DFT results

SrAuZnSi2 in I-4m2, No. 119, (100)-oriented surface, 8.5 Å thick
functional: LDA
remark: doubtful: it includes the strain energy of another functional's geometry
surface energy σ: 1.11 J/m^2

Ag4CuIn3 in P3m1, No. 156, (11-20)-oriented surface, 7.7 Å thick
functional: HSE12s
remark: doubtful: it includes the strain energy of another functional's geometry
surface energy σ: 0.55 J/m^2

Zr2Sn in P63/mmc, No. 194, (10-10)-oriented surface, 8.7 Å thick
functional: HSE06
remark: doubtful: it includes the strain energy of another functional's geometry
surface energy σ: 1.80 J/m^2

HfV2O6 in C2/m, No. 12, (110)-oriented surface, 9.7 Å thick
functional: HISS
remark: doubtful: it includes the strain energy of another functional's geometry
surface energy σ: 1.06 J/m^2